{"formula": "NaLaHfTiO6", "sg": "F-43m", "xc": "r²SCAN", "formation energy [eV per atom]": -3.43}
{"formula": "monoclinic InAlPAs", "sg": "Pm", "case": "+3% [010] uniaxial strain, lateral dimensions fixed", "xc": "PET-OMAD-S+D3(BJ) (machine-learned potential)", "energy relative to the unstrained cell [meV/atom]": 7.492, "uniaxial stress, positive in tension [GPa]": 3.376}
{"formula": "trigonal TaHfMoC3", "sg": "P3m1", "case": "constrained to the TaWMoC3 lattice", "xc": "r²SCAN", "density of states within about 0.2 eV of the Fermi level [states/eV per atom]": 0.364}
{"formula": "rhombohedral BaZrO2", "sg": "R3m", "case": "uniaxially strained by -1% along [0001]", "xc": "rev-vdW-DF2", "calculated band gap [eV]": 0.00}